compound & space group & case & theory & remark & result \\
\hline
Si & - & gallium–vacancy pair (Ga$_{Si}$–Vac$_{Si}$), net spin 0 μB at charge +1 and 1 μB at charge 0 & DD-r²SCAN & such values missed their lab check & relaxation energy in charge state +1, from the equilibrium geometry of charge state 0 0.13 eV; Huang–Rhys S of the final charge state +1 after a vertical transition at the geometry of charge state 0 9.7; ħΩ (charge +1, +1/0 configuration coordinate) 14 meV; relaxation energy in charge state 0, from the equilibrium geometry of charge state +1 0.10 eV; Huang–Rhys S of the final charge state 0 after a vertical transition at the geometry of charge state +1 8.0; ħΩ (charge 0, +1/0 configuration coordinate) 12 meV \\
InGaZnO$_{4}$ (amorphous, low density, 5.24 g/cm³) & - & In atom (bonded to 5 O; 2.48 Å from the defect) at an O vacancy holding one H (charge -1; as H on metal; the missing O was bonded to 2 In and 1 Ga; nearest metals Ga at 1.8 Å, In at 2.2 Å, In at 2.5 Å, Ga at 3.2 Å and In at 3.5 Å) & r²SCAN & not checked against measurements; a learned potential made the glass; metals trap two of the electrons, and in HSE06 such forms are almost never as stable as charge +1; includes a lasting rearrangement of the glass; without the cell's charged background, about 0.2 eV higher per unit of positive charge; with the core hole its sign may differ & initial-state In 1s core-level shift (CLS) from the mean In binding energy in the defect-free film 0.28 eV; ΔE$_{B}$(In 1s, initial state) with respect to the same site in the defect-free cell 0.37 eV \\
reaction chd* → cyclo[CH2CHCHCHCHCH]* + H* on Ru(0001) precovered with 1.9 (EtCp) per nm² & - & 1.59 nm² cell, chd: 1,3-cyclohexadiene & RPBE//rev-vdW-DF2 & - & energy barrier for the surface reaction from the adsorbed initial state 0.57 eV \\
Mo on W's site in amorphous WSi2 & - & mean over sites & RPBE on r²SCAN geometries & not checked against measurements; a learned potential made the glass & ΔE$_{sub}$, reference: bulk Mo, bulk W -0.45 eV \\
Ir(111) with a quarter monolayer of O adsorbed at fcc hollows in a (2×2) pattern & - & surface Ir atom (bonded to 9 Ir, and to Cl of the adsorbate; 1.2 Å below the adsorbate-free surface's top heavy atom) beside intact adsorbed SiCl4, coverage 0.98 per nm² & r²SCAN ΔSCF on r²SCAN+rVV10 geometries & its lab check passed, but had no case like this; at best metastable, as a reacted form is lower & BE(Ir 4f7/2) relative to the Fermi edge with single-line experimental calibration 60.21 eV; binding energy offset of the iridium 4f7/2 photoemission peak from the substrate's own peak -0.60 eV; initial-state contribution to the substrate-referenced iridium 4f7/2 binding-energy shift -0.58 eV; relaxation contribution to the Ir 4f7/2 chemical shift with respect to the substrate peak -0.02 eV \\
a vacancy of Hf beside a vacancy of S in free-standing monolayer 1T-HfS2 & - & - & r²SCAN+rVV10 + SOC & such values missed their lab check & (+2/0) transition level above the valence band 0.11 eV; (+2/0) transition level below the conduction band 1.45 eV; (+2/0) charge transition level relative to the vacuum level -6.53 eV; (0/−2) transition level above the valence band 1.17 eV; (0/−2) transition level below the conduction band 0.40 eV; (0/-2) charge transition level relative to the vacuum level -5.48 eV \\
the gas-phase reaction SiH2(NMe2)2 + H2O → SiH(NMe2)2(OH) + H2 & - & - & ωB97M(2)//PBE0-D3(BJ) & not checked against measurements; the barrier from the reactants' complex may be much higher & ΔH‡ (298 K), one step, relative to separated reactants 121.8 kJ mol⁻¹ \\
a 6-atom Mo cluster on α-cristobalite SiO2(101) with 4.9 single silanols per nm² & - & lowest form found, unreacted with the surface & HSE06+D3(BJ)//r²SCAN+rVV10 & the same calculation in r2SCAN+rVV10 missed its lab check; may include a change of the surface itself; rests on an intact structure that is metastable against reacting with the surface & binding energy per atom relative to free atoms (positive = bound) 2.78 eV; fragmentation energy into adsorbed clusters of 4 and 2 atoms 3.80 eV \\
Mo3Al & Pm-3n & Al on Mo's site paired with one Mo vacancy & r²SCAN & this method missed its lab check on diffusion in compounds & effective defect formation energy in the stoichiometric compound at 300 °C 3.95 eV \\
dissociation of adsorbed SiN into adsorbed N and adsorbed Si on the Si-terminated NiSi$_{2}$(111) surface & - & - & rev-vdW-DF2 & not checked against measurements & reaction energy with each species adsorbed separately 0.72 eV \\
loss of N(CH$_{3}$)$_{3}$ from surface-bound AlH(N(CH$_{3}$)$_{3}$), giving AlH* + N(CH$_{3}$)$_{3}$*, on Al/Co-terminated CoAl(110) & - & - & optB88-vdW//rev-vdW-DF2 & the same calculation in rev-vdW-DF2 missed its lab check; further bonds break past the saddle & energy barrier for the surface reaction from the adsorbed initial state 1.17 eV \\
loss of Cl⁻ from HfCl$_{3}$(OCH$_{2}$CF$_{3}$) on gas-phase electron attachment to leave neutral HfCl$_{2}$(OCH$_{2}$CF$_{3}$) & - & - & B2GP-PLYP-D3(BJ)//ωB97X-D3(BJ) & not checked against measurements & 0 K thermochemical limit for the reaction 1.79 eV \\
β-Si$_{3}$N$_{4}$ & - & interstitial oxygen atom, charge -1, spin 1/2, about Cs symmetry, nucleus: O with 1 Si at 1.76 Å, part of the defect and with the most spin & HSE & this charge is never the stable one & net p-electron spin within the atom's projector augmented-wave sphere 0.644 electrons \\
a-InGaZnO (In:Ga:Zn = 1:3:6) & - & O atom (bonded to 1 In and 3 Zn at 1.93 to 2.11 Å), defect-free, quenched sample 1 & LAK on r²SCAN geometries & such values missed their lab check; a learned potential made the glass & ¹⁷O C_Q 2.19 MHz \\
Ir-site vacancy at the Ir/Si-terminated surface of the MnP-type IrSi(010) slab & - & ideal cut & r²SCAN & not checked against measurements; the perfect crystal would probably distort at 0 K; this ideal face wouldn't be stable in equilibrium; the crystal distorts easily, so it may depend on the cell; may not be converged with the cell's size & effective formation energy (stoichiometric bulk reference, 300 °C) 0.74 eV \\
amorphous indium gallium oxide with an atomic In:Ga ratio of 3:1 & - & In atom (bonded to 5 O at 2.09 to 2.32 Å), defect-free, quenched sample 4 & LAK on r²SCAN geometries & such values missed their lab check, which had only other elements; a learned potential made the glass & indium-115 quadrupolar coupling C_Q -131 MHz \\